First-principles data

crystal, space group, functional, result
orthorhombic Ca₂MgAs₂, Cmc2₁, r²SCAN+rVV10 and r²SCAN, mean longitudinal optical phonon energy 30 meV
CuPtF6, P-1, r2SCAN meta-GGA, F_vib including zero-point energy at 50 K 55 meV/atom; F_vib including zero-point energy at 100 K 53 meV/atom; F_vib including zero-point energy at 200 K 41 meV/atom; F_vib including zero-point energy at 298 K 21 meV/atom; F_vib including zero-point energy at 600 K -80 meV/atom; F_vib including zero-point energy at 1000 K -270 meV/atom